{"formula": "Y2ScAl6", "sg": "P6/mmm", "case": "same cell size and shape as Y2ScGa6", "xc": "GGA-PBEsol", "remark": "doubtful", "electronic density of states near the Fermi level (within about 0.2 eV) [states/eV per atom]": 0.539}
{"formula": "WAl3", "sg": "Pmm2", "xc": "BEEF-vdW", "electronic density of states near the Fermi level (within about 0.2 eV) [states/eV per atom]": 0.348, "average Fermi velocity [10⁵ m/s]": 5.162}